DFT results

compound, case, functional, remark, result
F/a-Al2O3 at 7.2 F atoms nm⁻², "C atom (bonded to 3 H and In; one of 2 alike) of intact adsorbed InMe3, coverage 0.90 per nm²", PBEsol ΔSCF on r²SCAN+rVV10 geometries, "its lab check passed, but had no case like this; one small patch, and a learned potential made the glass; the surface is metastable, as it has a lower form; at best metastable, as a reacted form is lower; a bond of the surface opens", "core-level C 1s binding energy (from the vacuum level of the adsorbate-free surface, calibrated to one measured line) 290.71 eV"
(101) surface of α-cristobalite SiO2 with a single-silanol density of 4.9 nm⁻², "C atom (in C8H8O2Ru; bonded to H, 2 C and Ru; one of 4 alike) of the adsorbed product of the step Ru(chd)(CO)3 → Ru(chd)(CO)2* + CO (chd = 1,3-cyclohexadiene), coverage 0.61 per nm²", HSE06 ΔSCF on r²SCAN+rVV10 geometries, "its lab check passed, but had no case like this; the product may have lower forms", "core-level C 1s binding energy (from the vacuum level of the adsorbate-free surface, calibrated to one measured line) 289.79 eV"
bare Ru(0001), "C atom (in CH3; bonded to 3 H, and to 3 Ru of the surface) of the adsorbed product of the step OMe* → O* + CH3* (earlier: OMe is adsorbed alone), coverage 0.99 per nm²", r²SCAN ΔSCF on r²SCAN+rVV10 geometries, the product may have lower forms, "core-level C 1s binding energy (from the Fermi level, calibrated to one measured line) 284.10 eV"
"HfO2(-111) (monoclinic, hydroxylated, 2.3 terminal OH nm⁻² + 2.3 bridging OH nm⁻²)", "C atom (in C12H15HfO; bonded to 3 H and C; one of 2 alike) of the adsorbed product of the step O-Hf(MeCp)2(OMe)* + H2O → O-Hf(MeCp)2(OH)* + MeOH (earlier: Hf(MeCp)2Me(OMe) binds at O-H and loses Me as CH4), coverage 0.76 per nm²", PBEsol ΔSCF on r²SCAN+rVV10 geometries, "its lab check passed, but had no case like this; the product may have lower forms", "core-level C 1s binding energy (from the vacuum level of the adsorbate-free surface, calibrated to one measured line) 290.27 eV"
bare RuAl(110) surface, "C atom (bonded to 3 H and C; 3.3 Å above the adsorbate-free surface's top heavy atom; one of 3 alike) of intact adsorbed Si(OEt)4, coverage 1.00 per nm²", PBEsol ΔSCF on r²SCAN+rVV10 geometries, "its lab check passed, but had no case like this; at best metastable, as a reacted form is lower", "core-level C 1s binding energy (from the Fermi level, calibrated to one measured line) 284.73 eV"
"clean (010)-oriented NiSi surface (Pnma convention, b shorter than a and c)", "C atom (in C2H6Al; bonded to 3 H and Al) of reacted AlMe3 (split into C2H6Al (on Ni and Si) and CH3 (on Si)), coverage 0.89 per nm²", r²SCAN ΔSCF on r²SCAN+rVV10 geometries, "its lab check passed, but had no case like this; the thin slab distorts; the surface is metastable, as it has a lower form; other products may be lower", "core-level C 1s binding energy (from the Fermi level, calibrated to one measured line) 283.25 eV"
2×1-reconstructed Si(100) slab with both atoms of every dimer singly Cl-terminated, "C atom (in C2H6Ga; bonded to 3 H and Ga; one of 2 alike) of reacted GaMe3 (split into C2H6ClGa (with Cl from the slab, with no bond to the surface) and CH3 (on Si)), coverage 0.85 per nm²", r²SCAN ΔSCF on r²SCAN+rVV10 geometries, "its lab check passed, but had no case like this; other products may be lower", "core-level C 1s binding energy (from the vacuum level of the adsorbate-free surface, calibrated to one measured line) 289.20 eV"
bare MgO(100) surface, "C atom (bonded to 3 H and N; one of 6 alike) of intact adsorbed ZrCp(NMe2)3, coverage 0.71 per nm²", r²SCAN ΔSCF on r²SCAN+rVV10 geometries, "its lab check passed, but had no case like this; a bond of the surface opens", "core-level C 1s binding energy (from the vacuum level of the adsorbate-free surface, calibrated to one measured line) 290.01 eV"
bare TiN(100) surface, "C atom (bonded to 2 H, O and C) of intact adsorbed SiMe3(OEt), coverage 0.86 per nm²", PBEsol ΔSCF on r²SCAN+rVV10 geometries, "its lab check passed, but had no case like this; the hole is probably overscreened in this small cell", "core-level C 1s binding energy (from the Fermi level, calibrated to one measured line) 287.77 eV"
gaseous tetramethylgermane (GeMe4), "C atom (bonded to 3 H and Ge; one of 4 alike), isolated molecule", HSE06 ΔSCF on r²SCAN+rVV10 geometries, -, "core-level C 1s binding energy (from the vacuum level, calibrated to one measured line) 289.77 eV; core-level C 1s binding-energy shift (relative to C bonded to 4 H in gaseous CH4) -1.07 eV"
"Mo(110), with half a layer of O in threefold hollows (2×1)", "C atom (bonded to H, 2 C and Ru; one of 5 alike) of intact adsorbed RuCpEt(CO)2, coverage 0.89 per nm²", RPBE ΔSCF on r²SCAN+rVV10 geometries, "its lab check passed, but had no case like this", "core-level C 1s binding energy (from the Fermi level, calibrated to one measured line) 284.57 eV"
clean amorphous InGaZnO4 surface, "C atom (bonded to 3 H and O) of intact adsorbed MeOH, coverage 0.86 per nm²", PBEsol ΔSCF on r²SCAN+rVV10 geometries, "its lab check passed, but had no case like this; one small patch, and a learned potential made the glass", "core-level C 1s binding energy (from the vacuum level of the adsorbate-free surface, calibrated to one measured line) 292.54 eV"